| crystal | space group | method | crystal density [g cm⁻³] | energy above the lowest-energy combination of other phases [meV per atom] | energy of cohesion [eV per atom] |
|---|---|---|---|---|---|
| Ag2CdP8 | P21/c | r2SCAN+rVV10 | 4.47 | 5 | 3.36 |